Computed values

[r2SCAN] 4H-SiC [P63mc], B on C's site next to a vacancy of Si (remark: B_C–v_Si(-2) can rearrange into a lower defect; B_C–v_Si can rearrange into a lower defect): (3-/2-) CTL above the VBM = 2.30 eV
[DD-RSH-CAM] In2GaF5 [C2/c], magnesium substituting for gallium (remark: further charges may be stable): (1-/0) CTL above the VBM = 0.98 eV, (1-/0) CTL below the CBM = 2.68 eV
[HSE06] Ta3N5 [Cmcm], silicon substituting for tantalum, Wyckoff position 8f (0, 0.13, 0.56) (remark: further charges may be stable): (1-/3+) CTL above the VBM = 1.13 eV, (1-/3+) CTL below the CBM = 1.10 eV
[r²SCAN with HSE06 band edges] CuAlS2 [P-4m2], aluminum on the copper site (remark: further charges may be stable): (0/2+) CTL above the VBM = 1.81 eV, (0/2+) CTL below the CBM = 0.94 eV
[r²SCAN+rVV10 with HSE06 band edges] MgInAlTe4 [I-4], Te vacancy: (0/2+) CTL above the VBM = 0.58 eV, (0/2+) CTL below the CBM = 1.61 eV
[r²SCAN+rVV10 with HSE06 band edges] Mg3TeSe2 [Cc], F on Te's site: (0/1+) CTL above the VBM = 2.44 eV, (0/1+) CTL below the CBM = 0.80 eV, (1-/0) CTL above the VBM = 2.69 eV, (1-/0) CTL below the CBM = 0.56 eV
[HSE06] MgCdTeSe [R3m], indium substituting for cadmium (remark: further charges may be stable): (1-/1+) CTL above the VBM = 1.79 eV, (1-/1+) CTL below the CBM = 0.04 eV
[HSE06] geikielite (MgTiO3) [R-3], aluminum substituting for titanium: (1-/0) CTL above the VBM = 1.05 eV, (1-/0) CTL below the CBM = 4.26 eV